Within DFT-r2SCAN, neutral interstitial nitrogen in monoclinic C2N2PbS2 (#15) (28-atom cell) is found to have a total magnetic moment per cell of 1 Bohr magnetons and a largest local spin magnetic moment μ_spin of 0.200 Bohr magnetons.
Magnesium replacing vanadium (site 1 of 2) in rhombohedral MnO6V2Zr (#146) (1 in 8) was studied in DFT-PBEsol, where its total magnetic moment per cell equals 7 Bohr magnetons and its largest local spin magnetic moment μ_spin equals 4.028 Bohr magnetons.
Within PBEsol+SOC, Ni substituting for Cu in AuCuGa2O4 (P-6m2) (1 in 4) is found to have a total magnetic moment per cell of 0.975 Bohr magnetons, a largest local spin magnetic moment μ_spin of 0.674 Bohr magnetons and a largest single-atom μ_orb (magnitude) of 0.239 Bohr magnetons.
Within r²SCAN+rVV10, a neutral missing arsenic atom in orthorhombic ordered GaP0.75As0.25 (#36) (32-atom cell) is found to have a total magnetic moment per cell of 0.926 Bohr magnetons and a largest local spin magnetic moment μ_spin of 0.100 Bohr magnetons.
Within DFT-PBEsol, a neutral missing antimony atom (site 1 of 2) in monoclinic AsB7P4Sb2 (#8) (28-atom cell) is found to have a total magnetic moment per cell of 0.920 Bohr magnetons and a largest local spin magnetic moment μ_spin of 0.112 Bohr magnetons.
Zirconium replacing bismuth in eulytite (bismuth orthosilicate) (1 in 8) was studied in DFT-r2SCAN, where its total magnetic moment per cell equals 1 Bohr magnetons and its largest local spin magnetic moment μ_spin equals 0.365 Bohr magnetons.
A neutral C-on-N antisite in NiCN2 (Cmcm) (32-atom cell) was studied in DFT-r2SCAN (remark: doubtful), where its total magnetic moment per cell equals 0.942 Bohr magnetons.
Within DFT-HSE06, Ni substituting for Pd (site 1 of 5) in CrPd14Ag (P4/mmm) (1 in 28) (remark: doubtful) is found to have a total magnetic moment per cell of 1.125 Bohr magnetons.
Within DFT-r2SCAN, copper replacing calcium in calcium metagermanate perovskite (#62) (1 in 8) is found to have a total magnetic moment per cell of 1 Bohr magnetons and a largest local spin magnetic moment μ_spin of 0.672 Bohr magnetons.
Chromium replacing calcium (10-fold site) in orthorhombic Ca3OSi (#74) (16.7% Cr) was studied in r²SCAN+rVV10, where its total magnetic moment per cell equals 4.016 Bohr magnetons and its largest local spin magnetic moment μ_spin equals 3.798 Bohr magnetons.
Within DFT (LDA), chlorine replacing sulfur in orthorhombic CdCs2S2 (#72) (1 in 12) (remark: doubtful: the moment doesn't fit the electron count, so bands are partly filled on this k-mesh) is found to have a total magnetic moment per cell of 0.889 Bohr magnetons and a largest local spin magnetic moment μ_spin of 0.230 Bohr magnetons.
Sulfur replacing bromine in orthorhombic Br2IV (#63) (1 in 16) was studied in HSE06+D3(BJ), where its total magnetic moment per cell equals 15 Bohr magnetons and its largest local spin magnetic moment μ_spin equals 1.934 Bohr magnetons.
Germanium replacing manganese in A-site-ordered perovskite Al4Mn3O12Y (1 in 6) was studied in PBEsol+U (remark: not the ground state), where its total magnetic moment per cell equals 21 Bohr magnetons and its largest local spin magnetic moment μ_spin equals 4.652 Bohr magnetons.
Within DFT-PBEsol, a neutral missing platinum atom (next to 4 Mn and 8 Pt) in tetragonal CoMnPt6 (#123) (32-atom cell) (remark: not the ground state; doubtful) is found to have a total magnetic moment per cell of 28.25 Bohr magnetons.
Sulfur replacing chlorine in orthorhombic BaClO3V (#62) (1 in 8) was studied in DFT-r2SCAN, where its total magnetic moment per cell equals 1 Bohr magnetons.
P substituting for S (next to 4 Zn) in Mg2Zn3S4Se (I-4m2) (1 in 12) was studied in DFT (LDA), where its total magnetic moment per cell equals 1 Bohr magnetons and its largest local spin magnetic moment μ_spin equals 0.415 Bohr magnetons.
A neutral N vacancy (site 5 of 7) in In4Ga3N7 (R3m) (42-atom cell) was studied in DFT-r2SCAN (remark: doubtful: the moment doesn't fit the electron count, so bands are partly filled on this k-mesh), where its total magnetic moment per cell equals 0.750 Bohr magnetons and its largest local spin magnetic moment μ_spin equals 0.049 Bohr magnetons.
Within r²SCAN+D3(BJ), gallium replacing zirconium in monoclinic Hf2S10VZr2 (#12) (1 in 4) is found to have a total magnetic moment per cell of 1 Bohr magnetons and a largest local spin magnetic moment μ_spin of 0.964 Bohr magnetons.
Within DFT-PBEsol, neutral antisite phosphorus on the cadmium sublattice in triclinic barium cadmium pyrophosphate (#2) (44-atom cell) is found to have a total magnetic moment per cell of 1 Bohr magnetons and a largest local spin magnetic moment μ_spin of 0.264 Bohr magnetons.
A neutral missing oxygen atom (next to 1 Ta) in monoclinic O6Ta2V (#12) (36-atom cell) was studied in DFT-PBEsol, where its total magnetic moment per cell equals 11.93 Bohr magnetons and its largest local spin magnetic moment μ_spin equals 2.145 Bohr magnetons.
A neutral missing nitrogen atom (next to 1 Ga and 3 Si) in orthorhombic Ga2N8Si3Zn3 (#35) (32-atom cell) was studied in DFT-HSE06 (remark: doubtful), where its total magnetic moment per cell equals 0.000 Bohr magnetons and its largest local spin magnetic moment μ_spin equals 0.000 Bohr magnetons.
O substituting for N (6-fold site) in LiBa2Fe2N3 (C2/c) (1 in 12) was studied in DFT-HSE06, where its total magnetic moment per cell equals 0.974 Bohr magnetons and its largest local spin magnetic moment μ_spin equals 2.775 Bohr magnetons.
Within DFT-PBEsol, a neutral I vacancy (3-fold site) in Zn3PBrI2 (Pm) (28-atom cell) is found to have a total magnetic moment per cell of 1 Bohr magnetons and a largest local spin magnetic moment μ_spin of 0.088 Bohr magnetons.
Within DFT-PBEsol, bismuth replacing germanium in monoclinic BaGeO5Zr (#15) (1 in 4) is found to have a total magnetic moment per cell of 1 Bohr magnetons and a largest local spin magnetic moment μ_spin of 0.213 Bohr magnetons.